formula & symmetry & theory & result \\
\hline
Rh3Pt12Zn & P4/mmm & r²SCAN & ρλ product along the least favorable axis 13.0 ×10⁻¹⁶ Ω m²; current spin polarization 2 % \\
BaGa$_2$H$_2$ & P$\bar{3}$m1 & r²SCAN & ρλ product along the least favorable axis 218 ×10⁻¹⁶ Ω m² \\
Mn₄YS₈ & R3̄m, No. 166 & r²SCAN & ρλ product along the least favorable axis 51.5 ×10⁻¹⁶ Ω m²; current spin polarization 90 % \\
MnPd$_7$As$_2$Te$_2$ & I4/mmm & r²SCAN & ρλ product along the least favorable axis 37.1 ×10⁻¹⁶ Ω m²; current spin polarization 0.0 % \\
YCo$_2$Ga$_5$ & Immm & r²SCAN & ρλ product along the least favorable axis 19.2 ×10⁻¹⁶ Ω m² \\
CaTi2S4 & C2/m & r²SCAN & ρλ product along the least favorable axis 195 ×10⁻¹⁶ Ω m²; current spin polarization 100 % \\
Ba$_4$IrGa$_3$ & Pmm2 & r²SCAN & ρλ product along the least favorable axis 61.5 ×10⁻¹⁶ Ω m² \\
La$_2$Ga$_4$Al$_3$ & Cmce & r²SCAN & ρλ product along the least favorable axis 29.4 ×10⁻¹⁶ Ω m² \\
Na$_5$IrO$_6$ & C2/m & r²SCAN & ρλ product along the least favorable axis 79.0 ×10⁻¹⁶ Ω m²; current spin polarization 100 % \\
Ti$_2$Nb$_3$Ru & P6$_3$/mmc & r²SCAN & ρλ product along the least favorable axis 28.5 ×10⁻¹⁶ Ω m² \\
Sc$_5$IrGa$_2$ & I4/mcm & r²SCAN & ρλ product along the least favorable axis 43.3 ×10⁻¹⁶ Ω m² \\
PdPtCuAl & Pmmm & r²SCAN & ρλ product along the least favorable axis 26.4 ×10⁻¹⁶ Ω m² \\
Ba$_2$Mg$_2$Zn & C2/c & r²SCAN & ρλ product along the least favorable axis 48.3 ×10⁻¹⁶ Ω m²; current spin polarization 8 % \\
Ba$_2$Pd$_4$GaSn$_3$ & P$\bar{4}$m2 & r²SCAN & ρλ product along the least favorable axis 28.7 ×10⁻¹⁶ Ω m² \\
Ag4GaAl & P-1 & r²SCAN & ρλ product along the least favorable axis 14.7 ×10⁻¹⁶ Ω m² \\
Ta6MoPd & I4/mmm & r²SCAN & ρλ product along the least favorable axis 19.1 ×10⁻¹⁶ Ω m² \\
La2CoZnC & P4/mmm & r²SCAN & ρλ product along the least favorable axis 25.3 ×10⁻¹⁶ Ω m² \\
Ru$_5$ZnAl$_6$ & Immm & r²SCAN & ρλ product along the least favorable axis 27.2 ×10⁻¹⁶ Ω m² \\
Sc$_4$C$_2$BiSb & P$\bar{6}$m2 & r²SCAN & ρλ product along the least favorable axis 272 ×10⁻¹⁶ Ω m² \\
MgPtGa$_4$ & Cmcm & r²SCAN & ρλ product along the least favorable axis 21.2 ×10⁻¹⁶ Ω m² \\
Hf$_3$TiPt$_4$ & Pm & r²SCAN & ρλ product along the least favorable axis 21.4 ×10⁻¹⁶ Ω m² \\
Hf$_2$Te & C2/m & r²SCAN & ρλ product along the least favorable axis 56.9 ×10⁻¹⁶ Ω m² \\
Cs7O & P-6m2 & r²SCAN & ρλ product along the least favorable axis 69.7 ×10⁻¹⁶ Ω m² \\
Co$_4$As$_3$P & Pm & r²SCAN & ρλ product along the least favorable axis 25.0 ×10⁻¹⁶ Ω m²; current spin polarization 26 % \\